With RPBE on rescaled rev-vdW-DF2 geometries, we obtain for atomic C on the Ni/Si-terminated NiSi(111) surface (axes b < a < c, 1.3 C atoms/nm², most stable site) (remark: the same calculation in rev-vdW-DF2 missed its lab check on pure metals) an adsorption energy (C taken from gaseous CH4 minus 2 H2, negative if exothermic) of 2.21 eV.

Calculations on one Ne atom on free-standing pristine hexagonal bilayer SiO2 with rev-vdW-DF2 on r2SCAN+rVV10 geometries (remark: r2SCAN+rVV10 missed its lab check on the few such cases measured) yield an adsorption energy (in its physisorption well, negative if bound) of -0.042 eV and an energy relative to the free gas (in its well within the opening) of -0.070 eV.

Calculations on AlMe2Cl adsorbed on fluorinated rutile GeO2(110), with 5.6 terminal F and 5.6 bridging F per nm² (coverage 0.93 per nm², intact) with rev-vdW-DF2//r2SCAN+rVV10 (remark: not checked against measurements; the gap nearly closes, so it's sensitive to the cell and method; depends on the slab's thickness; at best metastable, as a reacted form is lower in r2SCAN+rVV10) yield an adsorption energy (against half a free [AlMe2Cl]2 molecule) of -0.25 eV.

With RPBE on rescaled rev-vdW-DF2 geometries, we obtain for atomic oxygen adsorbed on the silicon-terminated (111) surface of NiSi₂ (2.0 O atoms/nm², most stable site) (remark: the same calculation in rev-vdW-DF2 missed its lab check on pure metals) an adsorption energy (O taken from gaseous H2O minus H2, negative if exothermic) of 0.31 eV.

With rev-vdW-DF2, we obtain for an adatom of sulfur on the NiAl(110) surface terminated by a mixed aluminum–nickel layer (1.4 S atoms/nm², most stable site) (remark: this method missed its lab check on pure metals) an adsorption energy (S taken from gaseous H2S minus H2, negative if exothermic) of -1.72 eV.

With HSE06-D3//r2SCAN+rVV10, we obtain for AlMe3 adsorbed on β-Si3N4(0001) with 6.0 F and 6.0 NH per nm² (coverage 0.67 per nm², intact) (remark: not checked against measurements; at best metastable, as a reacted form is lower in r2SCAN+rVV10) an adsorption energy (against half a free Al2Me6 molecule) of -0.24 eV.

Calculations on atomic phosphorus adsorbed on the aluminum-terminated (110) surface of Al₃Ta (1.4 P atoms/nm², most stable site) with r2SCAN+rVV10 on rescaled rev-vdW-DF2 geometries (remark: the same calculation in rev-vdW-DF2 missed its lab check on pure metals) yield an adsorption energy (P taken from gaseous PH3 minus 3/2 H2, negative if exothermic) of -0.75 eV.

With r2SCAN+rVV10 on rescaled rev-vdW-DF2 geometries, we obtain for H(ads) on the Al (111) facet (2.0 H atoms/nm², most stable site) (remark: the same calculation in rev-vdW-DF2 missed its lab check on pure metals) an adsorption energy (H taken from gaseous ½ H2, negative if exothermic) of 0.21 eV.

Calculations on one H2 molecule on free-standing monolayer 1H-WS2 with one S vacancy in the upper face with r2SCAN+rVV10 (remark: r2SCAN+rVV10 missed its lab check on the few such cases measured; the molecule can also react with the sheet) yield an adsorption energy (in its physisorption well on the upper side, negative if bound) of -0.069 eV.

With rev-vdW-DF2//r2SCAN+rVV10, we obtain for TMA on the clean MgO(100) surface (coverage 0.71 per nm², intact) (remark: not checked against measurements) an adsorption energy (against half a free Al2Me6 molecule) of -1.21 eV.

Calculations on AlCl₃ adsorbed on the bare (110) facet of Mo (coverage 0.89 per nm², intact) with r2SCAN+rVV10 (remark: this method missed its lab check; at best metastable, as a reacted form is lower in r2SCAN+rVV10) yield an adsorption energy (against half a free Al2Cl6 molecule) of -2.03 eV.

With rev-vdW-DF2 on r2SCAN+rVV10 geometries, we obtain for one CO molecule on free-standing pristine graphene (remark: r2SCAN+rVV10 missed its lab check on the few such cases measured) an adsorption energy (in its physisorption well, negative if bound) of -0.126 eV.

With rev-vdW-DF2 on r2SCAN+rVV10 geometries, we obtain for one He atom on free-standing monolayer 1H-WS2 with two S vacancies, one in each face and as close as they can be (remark: r2SCAN+rVV10 missed its lab check on the few such cases measured) an adsorption energy (in its physisorption well, negative if bound) of -0.031 eV.

With ωB97M-V//r2SCAN+rVV10, we obtain for BH₃ on a clean silicon (100) surface, p(2×2) reconstruction with asymmetric (buckled) dimers (coverage 0.85 per nm², intact) (remark: the same calculation in r2SCAN+rVV10 missed its lab check; partly dissociated, with a bond stretched by over 18%) an adsorption energy (against half a free B2H6 molecule) of -1.12 eV.

Calculations on one Kr atom on free-standing pristine hexagonal bilayer SiO2 with RPBE-D3(0) on r2SCAN+rVV10 geometries (remark: r2SCAN+rVV10 missed its lab check on the few such cases measured) yield an adsorption energy (in its physisorption well, negative if bound) of -0.128 eV and an energy relative to the free gas (in its well within the opening) of 0.52 eV.

Calculations on an adatom of oxygen on the IrAl(110) surface terminated by a mixed aluminum–iridium layer (2.0 O atoms/nm², most stable site) with BEEF-vdW on rescaled rev-vdW-DF2 geometries (remark: the same calculation in rev-vdW-DF2 missed its lab check on pure metals) yield an adsorption energy (O taken from gaseous H2O minus H2, negative if exothermic) of -0.32 eV.

Calculations on one H2 molecule on free-standing monolayer 1H-MoS2 with O in place of one S of the upper face with r2SCAN+rVV10 (remark: r2SCAN+rVV10 missed its lab check on the few such cases measured) yield an adsorption energy (in its physisorption well on the upper side, negative if bound) of -0.072 eV.

Calculations on AlCl₃ adsorbed on bare tetragonal SrTiO₃(001) with TiO₂ termination (coverage 0.83 per nm², intact) with ωB97M-V//r2SCAN+rVV10 (remark: not checked against measurements; partly dissociated, with a bond stretched by over 18%; the real surface's reconstruction is left out) yield an adsorption energy (against half a free Al2Cl6 molecule) of -3.48 eV.

With rev-vdW-DF2//r2SCAN+rVV10, we obtain for AlMe2Cl adsorbed on hydroxylated α-Al2O3(0001), with 5.1 terminal OH and 5.1 bridging OH per nm² (coverage 0.73 per nm², intact) (remark: not checked against measurements) an adsorption energy (against half a free [AlMe2Cl]2 molecule) of -1.00 eV.

With RPBE//r2SCAN+rVV10, we obtain for the reaction AlCH3(g) → AlCH3* (adsorption of a growth species) on H-terminated GaN(0001) (H on three top atoms in four, 1.05 nm² cell) (remark: not checked against measurements) an adsorption energy (negative if bound) of -2.19 eV.

With BEEF-vdW on rescaled rev-vdW-DF2 geometries, we obtain for H(ads) on the Ir (100) facet (1.7 H atoms/nm², most stable site) (remark: the same calculation in rev-vdW-DF2 missed its lab check on pure metals; the real surface reconstructs, unlike this one; not fully relaxed) an adsorption energy (H taken from gaseous ½ H2, negative if exothermic) of -0.45 eV.

Calculations on one Ar atom on free-standing monolayer 1H-MoS2 with one Mo vacancy with HSE06-D3(BJ) on r2SCAN+rVV10 geometries (remark: r2SCAN+rVV10 missed its lab check on the few such cases measured) yield an adsorption energy (in its physisorption well, negative if bound) of -0.126 eV.

Calculations on H(ads) on the Rh (110) facet (1.6 H atoms/nm², most stable site) with rev-vdW-DF2 (remark: this method missed its lab check on pure metals) yield an adsorption energy (H taken from gaseous ½ H2, negative if exothermic) of -0.41 eV.

With HSE06-D3//r2SCAN+rVV10, we obtain for AlCl₃(ads) on dehydrated amorphous SiO₂, 1.4 free OH per 100 Å², strained Si exposed (coverage 0.69 per nm², intact) (remark: the same calculation in r2SCAN+rVV10 missed its lab check; one small patch, and a learned potential made the glass; the surface is metastable, as it has a lower form; at best metastable, as a reacted form is lower in r2SCAN+rVV10) an adsorption energy (against half a free Al2Cl6 molecule) of -0.95 eV.

Calculations on atomic F on the Si-terminated tetragonal MoSi2(112) surface (1.2 F atoms/nm², most stable site) with RPBE on rescaled rev-vdW-DF2 geometries (remark: the same calculation in rev-vdW-DF2 missed its lab check on pure metals) yield an adsorption energy (F taken from gaseous HF minus ½ H2, negative if exothermic) of -1.59 eV.

Calculations on AlCl₃(ads) on a-HfO₂, OH site density 6.7 /nm² (coverage 0.84 per nm², intact) with ωB97M-V//r2SCAN+rVV10 (remark: not checked against measurements; one small patch, and a learned potential made the glass; a bond of the surface opens) yield an adsorption energy (against half a free Al2Cl6 molecule) of -2.22 eV.

Calculations on atomic P on the Si-terminated C54-TiSi2(111) surface (axes a < b < c, 1.5 P atoms/nm², most stable site) with r2SCAN+rVV10 on rescaled rev-vdW-DF2 geometries (remark: the same calculation in rev-vdW-DF2 missed its lab check on pure metals; the clean surface is partly reconstructed) yield an adsorption energy (P taken from gaseous PH3 minus 3/2 H2, negative if exothermic) of -0.76 eV.

Calculations on AlMe2Cl adsorbed on bare wurtzite ZnO(10-10) (coverage 0.75 per nm², intact) with RPBE-D3//r2SCAN+rVV10 (remark: not checked against measurements; at best metastable, as a reacted form is lower in r2SCAN+rVV10) yield an adsorption energy (against half a free [AlMe2Cl]2 molecule) of -2.10 eV.

Calculations on AlMe3 adsorbed on bare Ge(111), with adatoms and rest atoms (2×2) (coverage 0.60 per nm², intact) with RPBE-D3//r2SCAN+rVV10 (remark: the same calculation in r2SCAN+rVV10 missed its lab check; at best metastable, as a reacted form is lower in r2SCAN+rVV10) yield an adsorption energy (against half a free Al2Me6 molecule) of -0.35 eV.

With RPBE-D3//r2SCAN+rVV10, we obtain for AlMe3 adsorbed on bare monoclinic WO3(001) (coverage 0.92 per nm², intact) (remark: not checked against measurements; the gap nearly closes, so it's sensitive to the cell and method; at best metastable, as a reacted form is lower in r2SCAN+rVV10) an adsorption energy (against half a free Al2Me6 molecule) of -0.46 eV.

With HSE06-D3//r2SCAN+rVV10, we obtain for AlMe2Cl adsorbed on amorphous InGaZnO4 with 6.9 OH per nm² (coverage 0.86 per nm², intact) (remark: not checked against measurements; one small patch, and a learned potential made the glass; the surface is metastable, as it has a lower form; a bond of the surface opens) an adsorption energy (against half a free [AlMe2Cl]2 molecule) of -1.64 eV.

Calculations on the reaction GaCl(g) → GaCl* (adsorption of a growth species) on clean Si(001)-2x1, Ge top layer (2.36 nm² cell) with r2SCAN+rVV10 (remark: not checked against measurements) yield an adsorption energy (negative if bound) of -1.51 eV.